First-principles data

* Na4BeAlSi4O12Cl in I-4, at 600 K: r2SCAN lattice thermal conductivity within one 100 nm grain (a) 1.8 W/(m K), lattice thermal conductivity within one 100 nm grain (b) 1.8 W/(m K), lattice thermal conductivity within one 100 nm grain (c) 1.6 W/(m K)
* rhombohedral Ca₂BiSbO₆ in #146, calculated at 300 K: r2SCAN lattice thermal conductivity within one 100 nm grain (a) 2.5 W/(m K), lattice thermal conductivity within one 100 nm grain (b) 2.5 W/(m K), lattice thermal conductivity within one 100 nm grain (c) 2.1 W/(m K)